In2O3 (amorphous), O atom (bonded to 3 In; 3.93 Å from the defect) at interstitial H (charge -1; as H on metal; nearest metals In at 1.9 Å, In at 2.0 Å, In at 2.9 Å, In at 3.0 Å and In at 3.2 Å) | HSE06 on r²SCAN geometries (remark: such values missed their lab check; a learned potential made the glass; usually not the lowest form at this charge) | ¹⁷O C_Q 5.56 MHz
a-InGaZnO (In:Ga:Zn = 5:1:3), O atom (bonded to 4 Zn; 3.06 Å from the defect) at an O vacancy (charge 0; the missing O was bonded to 2 In and 2 Zn; nearest metals Zn at 1.7 Å, Zn at 1.8 Å, In at 2.4 Å, In at 2.7 Å and Zn at 2.7 Å) | HSE06 on r²SCAN geometries (remark: such values missed their lab check; a learned potential made the glass) | ¹⁷O C_Q 2.65 MHz
amorphous In-Ga-Zn oxide (In:Ga:Zn = 2:1:1), O atom (bonded to 2 In, 1 Ga and 1 Zn at 1.85 to 2.38 Å), defect-free, quenched sample 1 | r2SCAN meta-GGA (remark: such values missed their lab check; a learned potential made the glass) | ¹⁷O C_Q 3.24 MHz | electric-field-gradient (EFG) asymmetry η 0.59
Ga2O3 (amorphous), O atom (bonded to 3 Ga at 1.83 to 1.93 Å), quenched, defect-free, sample ID 3 | HSE06 on r²SCAN geometries (remark: such values missed their lab check; a learned potential made the glass) | ¹⁷O C_Q 5.74 MHz
a-InGaZnO (In:Ga:Zn = 1:1:2), O atom (bonded to 2 In and 1 Ga; 3.43 Å from the defect) at an O vacancy holding one H (charge -1; as H on metal; the missing O was bonded to 1 In and 2 Zn; nearest metals Zn at 1.6 Å, Zn at 1.9 Å, In at 2.0 Å, Zn at 3.0 Å and Zn at 3.1 Å) | HSE06 on r²SCAN geometries (remark: such values missed their lab check; a learned potential made the glass; it may ionize in a larger cell; metals trap two of the electrons, and in HSE06 such forms are almost never as stable as charge +1) | ¹⁷O C_Q 4.72 MHz
a-InGaZnO (In:Ga:Zn = 4:1:1), O atom (bonded to 2 In and 1 Ga; 2.93 Å from the defect) at an O vacancy (charge 0; the missing O was bonded to 3 In and 1 Ga; nearest metals Ga at 1.5 Å, In at 1.8 Å, In at 2.3 Å, In at 2.8 Å and In at 3.8 Å) | LAK on r²SCAN geometries (remark: such values missed their lab check; a learned potential made the glass) | ¹⁷O C_Q 5.00 MHz
non-crystalline In-Ga oxide of metal composition In:Ga = 1:1, O atom (bonded to 4 In; 3.76 Å from the defect) at an O vacancy (charge +2; the missing O was bonded to 2 In and 1 Ga; nearest metals Ga at 2.5 Å, In at 2.5 Å, In at 2.6 Å, Ga at 2.7 Å and In at 3.4 Å) | r2SCAN meta-GGA (remark: such values missed their lab check; a learned potential made the glass) | ¹⁷O C_Q 2.77 MHz | electric-field-gradient (EFG) asymmetry η 0.86
low-density amorphous structure of InGaZnO4 at 4.75 grams per cubic centimetre, O atom (bonded to 1 In, 2 Ga and 1 Zn; 3.12 Å from the defect) at an O vacancy holding one H (charge +1; as H on metal; the missing O was bonded to 1 In, 1 Ga and 2 Zn; nearest metals Zn at 1.7 Å, Zn at 1.9 Å, Ga at 2.2 Å, In at 2.5 Å and Zn at 3.1 Å) | r2SCAN meta-GGA (remark: such values missed their lab check; a learned potential made the glass) | ¹⁷O C_Q -3.49 MHz | electric-field-gradient (EFG) asymmetry η 0.56
a-InGaZnO (In:Ga:Zn = 3:1:2), O atom (bonded to 1 In and 2 Ga; to 1 In and 3 Ga without the defect; 2.33 Å from the defect) at an O vacancy holding one H (charge -1; as H on metal; the missing O was bonded to 2 In and 1 Ga; nearest metals In at 2.0 Å, In at 2.3 Å, Ga at 2.4 Å, Ga at 3.0 Å and Zn at 3.5 Å) | HSE06 on r²SCAN geometries (remark: such values missed their lab check; a learned potential made the glass; metals trap two of the electrons, and in HSE06 such forms are almost never as stable as charge +1) | ¹⁷O C_Q 2.77 MHz
a-InGaZnO (In:Ga:Zn = 4:2:3), O atom (bonded to 1 In, 1 Ga and 1 Zn; 3.99 Å from the defect) at interstitial H (charge +1; as a hydroxyl; nearest metals Zn at 2.5 Å, Zn at 2.5 Å, In at 2.5 Å, Ga at 2.8 Å and Ga at 2.8 Å) | r2SCAN meta-GGA (remark: such values missed their lab check; a learned potential made the glass) | ¹⁷O C_Q 4.62 MHz | electric-field-gradient (EFG) asymmetry η 0.42
non-crystalline In-Zn oxide of metal composition In:Zn = 1:3, O atom (bonded to 2 In and 2 Zn at 1.93 to 2.16 Å), quenched, defect-free, sample ID 2 | HSE06 on r²SCAN geometries (remark: such values missed their lab check; a learned potential made the glass) | ¹⁷O C_Q -1.53 MHz
non-crystalline Ga-Zn oxide of metal composition Ga:Zn = 1:1, O atom (bonded to 4 Zn; 2.77 Å from the defect) at interstitial H (charge +1; as a hydroxyl; nearest metals Ga at 2.3 Å, Zn at 2.3 Å, Ga at 2.4 Å, Ga at 2.6 Å and Zn at 2.8 Å) | r2SCAN meta-GGA (remark: such values missed their lab check; a learned potential made the glass) | ¹⁷O C_Q -2.87 MHz | electric-field-gradient (EFG) asymmetry η 0.47
a-InGaZnO (In:Ga:Zn = 5:1:6), O atom (bonded to 3 In at 2.07 to 2.20 Å), quenched, defect-free, sample ID 2 | r²SCAN with semicore states (remark: such values missed their lab check; a learned potential made the glass; the sign means little, as η is near 1) | ¹⁷O C_Q -2.97 MHz
non-crystalline In-Ga oxide of metal composition In:Ga = 1:5, O atom (bonded to 1 In and 3 Ga; to 1 In and 2 Ga without the defect; 2.53 Å from the defect) at an O vacancy holding one H (charge -1; as H on metal; the missing O was bonded to 3 Ga; nearest metals Ga at 2.1 Å, Ga at 2.2 Å, Ga at 2.3 Å, Ga at 3.1 Å and Ga at 3.7 Å) | r2SCAN meta-GGA (remark: such values missed their lab check; a learned potential made the glass; metals trap two of the electrons, and in HSE06 such forms are almost never as stable as charge +1; includes a lasting rearrangement of the glass) | ¹⁷O C_Q 4.08 MHz | electric-field-gradient (EFG) asymmetry η 0.73
amorphous In-Zn oxide (In:Zn = 1:2), O atom (bonded to 1 In and 3 Zn; 3.53 Å from the defect) at interstitial H (charge +1; as a hydroxyl; nearest metals Zn at 2.5 Å, Zn at 2.5 Å, In at 2.7 Å, In at 2.9 Å and Zn at 3.1 Å) | LAK on r²SCAN geometries (remark: such values missed their lab check; a learned potential made the glass; includes a lasting rearrangement of the glass) | ¹⁷O C_Q -3.12 MHz
a-InGaZnO (In:Ga:Zn = 1:3:2), O atom (bonded to 2 Ga and 1 Zn at 1.85 to 2.04 Å) (the lower in coupling of 2 such), quenched, defect-free, sample ID 7 | HSE06 on r²SCAN geometries (remark: such values missed their lab check; a learned potential made the glass) | ¹⁷O C_Q 4.27 MHz
amorphous Ga-Zn oxide (Ga:Zn = 2:1), O atom (bonded to 2 Ga and 1 Zn; 3.40 Å from the defect) at an O vacancy holding one H (charge -1; as H on metal; the missing O was bonded to 2 Ga and 1 Zn; nearest metals Ga at 1.3 Å, Ga at 2.0 Å, Zn at 2.1 Å, Ga at 3.1 Å and Ga at 3.3 Å) | r2SCAN meta-GGA (remark: such values missed their lab check; a learned potential made the glass; metals trap two of the electrons, and in HSE06 such forms are almost never as stable as charge +1) | ¹⁷O C_Q 5.21 MHz | electric-field-gradient (EFG) asymmetry η 0.72
a-InGaZnO (In:Ga:Zn = 2:2:1), O atom (bonded to 2 In and 2 Zn at 1.98 to 2.27 Å), quenched, defect-free, sample ID 4 | r2SCAN meta-GGA (remark: such values missed their lab check; a learned potential made the glass) | ¹⁷O C_Q 3.44 MHz | electric-field-gradient (EFG) asymmetry η 0.62
a-InGaZnO (In:Ga:Zn = 2:1:2), O atom (bonded to 2 Ga and 1 Zn; 3.26 Å from the defect) at interstitial H (charge +1; as a hydroxyl; nearest metals Ga at 2.3 Å, Ga at 2.5 Å, Zn at 2.7 Å, Ga at 3.3 Å and In at 3.3 Å) | r2SCAN meta-GGA (remark: such values missed their lab check; a learned potential made the glass; includes a lasting rearrangement of the glass; the sign means little, as η is near 1) | ¹⁷O C_Q 4.34 MHz | electric-field-gradient (EFG) asymmetry η 0.97
non-crystalline In-Zn oxide of metal composition In:Zn = 1:1, O atom (bonded to 3 In; 3.65 Å from the defect) at an O vacancy (charge +2; the missing O was bonded to 4 In; nearest metals In at 2.1 Å, In at 2.3 Å, In at 2.6 Å, In at 2.7 Å and Zn at 3.0 Å) | HSE06 on r²SCAN geometries (remark: such values missed their lab check; a learned potential made the glass; includes a lasting rearrangement of the glass) | ¹⁷O C_Q 6.20 MHz
amorphous In-Ga-Zn oxide (In:Ga:Zn = 1:4:1), O atom (bonded to 4 Ga; 3.60 Å from the defect) at an O vacancy holding one H (charge -1; as H on metal; the missing O was bonded to 3 Ga; nearest metals Ga at 1.8 Å, Ga at 2.2 Å, Ga at 2.4 Å, Ga at 2.8 Å and Zn at 3.2 Å) | HSE06 on r²SCAN geometries (remark: such values missed their lab check; a learned potential made the glass; it may ionize in a larger cell; metals trap two of the electrons, and in HSE06 such forms are almost never as stable as charge +1) | ¹⁷O C_Q 2.82 MHz
a-InGaZnO (In:Ga:Zn = 2:3:1), O atom (bonded to 2 Ga and 1 Zn; 3.23 Å from the defect) at interstitial H (charge -1; as a hydroxyl; nearest metals Ga at 2.3 Å, Ga at 2.4 Å, Ga at 2.5 Å, In at 2.5 Å and In at 2.8 Å) | HSE06 on r²SCAN geometries (remark: such values missed their lab check; a learned potential made the glass; it may ionize in a larger cell; metals trap two of the electrons, and in HSE06 such forms are almost never as stable as charge +1) | ¹⁷O C_Q 5.61 MHz
amorphous In-Ga-Zn oxide (In:Ga:Zn = 1:2:1), O atom (bonded to 1 In and 2 Ga; 2.43 Å from the defect) at interstitial H (charge -1; as H on metal; nearest metals Zn at 1.5 Å, Ga at 2.1 Å, In at 3.3 Å, Zn at 3.4 Å and Ga at 3.5 Å) | r2SCAN meta-GGA (remark: such values missed their lab check; a learned potential made the glass; usually not the lowest form at this charge; includes a lasting rearrangement of the glass) | ¹⁷O C_Q 5.68 MHz | electric-field-gradient (EFG) asymmetry η 0.19
non-crystalline Ga-Zn oxide of metal composition Ga:Zn = 1:5, O atom (bonded to 2 Ga and 1 Zn; 3.55 Å from the defect) at an O vacancy (charge +2; the missing O was bonded to 1 Ga and 2 Zn; nearest metals Zn at 2.3 Å, Zn at 2.6 Å, Zn at 2.7 Å, Zn at 2.7 Å and Ga at 3.1 Å) | HSE06 on r²SCAN geometries (remark: such values missed their lab check; a learned potential made the glass; includes a lasting rearrangement of the glass) | ¹⁷O C_Q 5.53 MHz
a-InGaZnO (In:Ga:Zn = 1:1:4), O atom (neighbours Zn at 1.94 Å (which has 5 O), Zn at 2.02 Å (4 O), In at 2.08 Å (5 O), Zn at 2.19 Å (4 O); 2.21 Å from the defect) at an O vacancy holding one H (charge -1; as H on metal; the missing O was bonded to 1 In and 3 Zn; nearest metals Ga at 1.5 Å, In at 1.8 Å, Zn at 2.5 Å, Zn at 2.6 Å and Zn at 3.3 Å) | r2SCAN meta-GGA (remark: such values missed their lab check; a learned potential made the glass; metals trap two of the electrons, and in HSE06 such forms are almost never as stable as charge +1) | ¹⁷O C_Q 3.63 MHz | electric-field-gradient (EFG) asymmetry η 0.34
a-InGaZnO (In:Ga:Zn = 1:3:6), O atom (bonded to 1 Ga and 2 Zn; 2.60 Å from the defect) at an O vacancy holding two H (charge +2; as one H on metal and a hydroxyl; the missing O was bonded to 1 In, 1 Ga and 2 Zn; nearest metals Ga at 1.9 Å, Zn at 2.0 Å, Zn at 2.2 Å, In at 3.1 Å and Ga at 3.5 Å) | LAK on r²SCAN geometries (remark: such values missed their lab check; a learned potential made the glass; the sign means little, as η is near 1) | ¹⁷O C_Q -2.67 MHz